{"compound": "LaHfC", "space_group": "Pmmn", "method": "DFT-r2SCAN", "ΔE_f [eV per atom]": -0.5}